Computed values

monoclinic Ti4C3 in C2/m was studied in r²SCAN, where its Ti 3d PDOS per atom integrated over occupied states equals 2.8, its DOS-weighted average of E − E_F over occupied Ti 3d states equals -2.57 eV, its C 2p PDOS per atom integrated over occupied states equals 3.4 and its DOS-weighted average of E − E_F over occupied C 2p states equals -3.41 eV.

FeRh6Ir5 in Immm was studied in r²SCAN, where its Fe 3d PDOS per atom integrated over occupied states equals 6.4, its DOS-weighted average of E − E_F over occupied Fe 3d states equals -3.66 eV, its Rh 4d PDOS per atom integrated over occupied states equals 8.2, its DOS-weighted average of E − E_F over occupied Rh 4d states equals -3.33 eV, its Ir 5d PDOS per atom integrated over occupied states equals 7.8 and its DOS-weighted average of E − E_F over occupied Ir 5d states equals -3.66 eV.

rhombohedral Au6CuPd12 in R-3 was studied in r²SCAN, where its Pd 4d PDOS per atom integrated over occupied states equals 9.4, its DOS-weighted average of E − E_F over occupied Pd 4d states equals -2.22 eV, its Cu 3d PDOS per atom integrated over occupied states equals 9.8, its DOS-weighted average of E − E_F over occupied Cu 3d states equals -1.75 eV, its Au 5d PDOS per atom integrated over occupied states equals 9.7 and its DOS-weighted average of E − E_F over occupied Au 5d states equals -4.00 eV.

Ca2Ir3Ge5 in Ibam was studied in r²SCAN, where its Ir 5d PDOS per atom integrated over occupied states equals 8.2, its DOS-weighted average of E − E_F over occupied Ir 5d states equals -3.21 eV, its Ge 4s PDOS per atom integrated over occupied states equals 1.5, its DOS-weighted average of E − E_F over occupied Ge 4s states equals -9.21 eV, its Ge 4p PDOS per atom integrated over occupied states equals 2.9 and its DOS-weighted average of E − E_F over occupied Ge 4p states equals -3.90 eV.

triclinic RbSb2Br7 in P-1 was studied in r²SCAN+rVV10, where its Rb 4p PDOS per atom integrated over occupied states equals 6.0, its occupied Rb 4p band centre relative to the VBM equals -9.74 eV, its Sb 5s PDOS per atom integrated over occupied states equals 1.9, its occupied Sb 5s band centre relative to the VBM equals -7.49 eV, its Sb 5p PDOS per atom integrated over occupied states equals 2.2 and its Br 4p PDOS per atom integrated over occupied states equals 5.4.

monoclinic Al2MnI2Br6 in C2/m was studied in r²SCAN+U+rVV10, where its Mn 3d PDOS per atom integrated over occupied states equals 5.2, its occupied Mn 3d band centre relative to the VBM equals -3.58 eV, its Al 3p PDOS per atom integrated over occupied states equals 1.6, its I 5p PDOS per atom integrated over occupied states equals 5.3, its occupied I 5p band centre relative to the VBM equals -0.76 eV and its Br 4p PDOS per atom integrated over occupied states equals 5.4.

Na4AgTeO6 in C2/c was studied in r²SCAN, where its Ag 4d PDOS per atom integrated over occupied states equals 9.5, its occupied Ag 4d band centre relative to the VBM equals -3.56 eV, its Te 5s PDOS per atom integrated over occupied states equals 0.7, its occupied Te 5s band centre relative to the VBM equals -9.66 eV, its Te 5p PDOS per atom integrated over occupied states equals 1.3 and its occupied Te 5p band centre relative to the VBM equals -5.65 eV.

IrZn2Al in I4/mmm was studied in r²SCAN, where its Ir 5d PDOS per atom integrated over occupied states equals 8.5, its DOS-weighted average of E − E_F over occupied Ir 5d states equals -3.01 eV, its Zn 3d PDOS per atom integrated over occupied states equals 9.9, its DOS-weighted average of E − E_F over occupied Zn 3d states equals -7.87 eV, its Al 3p PDOS per atom integrated over occupied states equals 2.7 and its DOS-weighted average of E − E_F over occupied Al 3p states equals -4.96 eV.